Calculated properties

delafossite ScAgO₂ / DFT-PBEsol (remark: without LO-TO splitting) / highest-frequency Γ mode without LO–TO splitting: 635 cm^-1
SnO [Pnma] / rVV10 / theoretical smallest direct gap: 2.135 eV [measured: SnO (P4/nmm): smallest direct gap = 2.5 eV]
MoReS₂Se₂ [P3m1, No. 156] / PBE+D3(BJ) / V/N: 18.1 A^3/atom
Sb₄S₃SeTe₂, nanosheet, +2.4% uniaxial strain in its plane, at right angles to a shortest lattice vector / DFT-r2SCAN / theoretical E_gap: 0.75 eV
TlGaSe2 [I4/mcm] / DFT (LDA) / stiffness matrix element C44: 17.82 GPa / Poisson's ratio ν_H in the Hill approximation: 0.292 / isotropic aggregate V_P: 2.938 km s⁻¹ / transverse wave speed c_T in a polycrystalline solid: 1.591 km s⁻¹ / Debye temperature from elastic wave velocities: 182.9 K
ordered MoS₀.₅Se₁.₅, nanosheet, -1.5% uniaxial strain along a shortest lattice vector / DFT-PBEsol / E(ε) − E(0): 2.796 meV per atom / in-plane uniaxial stress (+ tensile, − compressive): -1.897 N/m
ordered Al₀.₅Ga₁.₅O₃ [R3, No. 146], -1% biaxial strain in the (0001) plane / DFT-PBE / V/N: 9.6 A^3/atom
PdNiGe₂ (palladium nickel germanide) [Pmn2₁, No. 31], -3.6% biaxial strain in the (001) plane / DFT-PBEsol / V/N: 14.2 A^3/atom